{"formula": "Cs₂RbCrO₄", "sg": "P2₁, No. 4", "xc": "r2SCAN+U", "calculated smallest direct band-gap energy E_g,dir [eV]": 0.73}
{"formula": "ReN2", "sg": "P21/c", "xc": "r2SCAN", "density ρ [g/cm3]": 13.25, "energy above the convex hull of competing phases [meV per atom]": 89, "E_coh [eV per atom]": 5.67, "density of states at the Fermi energy [per eV per atom]": 0.03}
{"formula": "D022 VPt3", "sg": "I4/mmm", "xc": "r2SCAN", "K_0 [GPa]": 257}
{"formula": "Lu2ZnS4", "sg": "Fd-3m", "xc": "r2SCAN+rVV10", "volume per atom [Å³ per atom]": 22.1}
{"formula": "SbSeI", "sg": "C2/m, No. 12", "xc": "r2SCAN+rVV10", "formation energy from the elements [eV per atom]": -0.36, "expt.": "SbSeI (Pnma): formation enthalpy -0.322 eV/atom (vapour pressure measurement)"}
{"formula": "KIrTe₂", "sg": "R3̄m, No. 166", "xc": "r2SCAN", "density ρ [g/cm3]": 7.17, "E_coh [eV per atom]": 3.76}
{"formula": "Na₂PdSe₂", "sg": "P2₁/c, No. 14", "xc": "r2SCAN+rVV10", "density ρ [g/cm3]": 5.04, "E_coh [eV per atom]": 3.27}
{"formula": "Ni₇O₈", "sg": "Fm3̄m, No. 225", "case": "gap: HSE06, wavelength: 589, thickness: 500", "xc": "r2SCAN+U", "calculated Kane energy at the minimum direct band gap [eV]": 0.00}
{"formula": "TiH", "sg": "Pnma, No. 62", "xc": "PBEsol", "volume per atom [Å³ per atom]": 9.4}
{"formula": "Hf₂Ni₂₁Be₆", "sg": "Fm3̄m, No. 225", "xc": "r2SCAN", "formation energy from the elements [eV per atom]": -0.22}
{"formula": "TaMoS", "sg": "P4/nmm, No. 129", "xc": "PBE", "magnetic moment per atom [μ_B/atom]": 0.00}
{"formula": "HgReF6", "sg": "R-3", "xc": "r2SCAN", "formation energy from the elements [eV per atom]": -2.05}
{"formula": "Ba₂PbTiO₆", "sg": "P4mm, No. 99", "xc": "r2SCANh", "calculated smallest direct band-gap energy E_g,dir [eV]": 2.86, "density ρ [g/cm3]": 7.28, "energy above the convex hull of competing phases [meV per atom]": 5}
{"formula": "PbF₂", "sg": "Cmcm, No. 63", "xc": "PBE", "density ρ [g/cm3]": 7.72, "energy above the convex hull of competing phases [meV per atom]": 119, "E_coh [eV per atom]": 4.01, "expt.": "PbF2 (PbCl2 type, Pnma): cohesive energy 244.2 kcal/mol; PbF2 (phase not stated): density 8.445 g/cm³ (298 K)"}
{"formula": "Fe₆ZnGa", "sg": "P6̄m2, No. 187", "xc": "r2SCAN", "formation energy from the elements [eV per atom]": -0.02}
{"formula": "BaPbBr4", "sg": "Pmn21", "xc": "HSE06", "calculated smallest direct band-gap energy E_g,dir [eV]": 4.09}